Simulation summary

ZrTiN (C2/m), (001) surface, 14.8 Å film by GGA-PBEsol -> surface energy 2.1 J/m2
SrCa$_4$Au$_2$ (P2$_1$/m) by MACE-MPA-0 (machine-learned potential) -> energy of formation -0.5 eV/atom
CrRu3 (Imm2), (100) surface, 5.3 Å film by GGA-PBEsol -> surface energy 3.5 J/m2
RuWO$_5$ (Amm2), selenium on the oxygen site ($\mathrm{Se_{O}}$) (next to 2 Ru and 1 W), on 1 of 20 sublattice sites by r²SCAN+rVV10 (remark: doubtful: the cells may differ in a second way, such as a distortion that only some of them made, so their differences needn't come from the stated change) -> density of states within about 0.4 eV of the Fermi level 0.220 states/eV per atom
Ti$_2$MoC$_3$ (001) (Pnma), thickness t = 13.7 Å by GGA-PBEsol -> work function 4.2 eV
Sc$_2$In$_4$TeS$_7$ (Pm) by PET-OMAD-S (machine-learned potential) (remark: doubtful: it includes the strain energy of another functional's geometry) -> energy of formation -0.9 eV/atom
Ca$_2$RuH$_6$ (111) (Fm$\bar{3}$m), thickness t = 8.2 Å by GW (G0W0 from r²SCAN) -> theoretical smallest direct gap 4.301 eV
CoPS (cobalt phosphosulfide) (Pmn2$_1$) by evGW@r²SCAN -> theoretical band gap 1.5 eV; vs experiment: CoPS (pyrite-type derivative, tetragonal): band gap 0.4 eV (298 K)
PtAu2 (P-3m1), (10-11) surface, 11.6 Å film by TM (remark: doubtful: it includes the strain energy of another functional's geometry) -> surface energy 1.8 J/m2
TiSn$_2$O$_6$ (P4$_2$/mnm), fluorine on the oxygen site ($\mathrm{F_{O}}$) (site 2 of 2), on 1 of 24 sublattice sites by r²SCAN -> substitution energy -0.1 eV
Sc$_{10}$Ga$_3$As$_3$ (P$\bar{6}$2m), zinc on the gallium site ($\mathrm{Zn_{Ga}}$), on 1 of 6 sublattice sites by GGA-PBEsol -> substitution energy 1.1 eV
TlAsSe₃ (P2₁, #4) by TASK -> theoretical widest gap near the Fermi level 1.850 eV, theoretical gap between filled and empty levels 1.850 eV